First-principles data

low-density a-InGaZnO4 (ρ = 5.53 g/cm³), O atom (bonded to 3 In and 1 Ga; 3.64 Å from the defect) at interstitial H (charge +1; as a hydroxyl; nearest metals Ga at 2.3 Å, In at 2.8 Å, In at 2.9 Å, In at 3.2 Å and In at 3.3 Å)
functional: r2SCAN
remark: such values missed their lab check; a learned potential made the glass
C_Q(¹⁷O): -2.25 MHz
electric field gradient asymmetry parameter: 0.24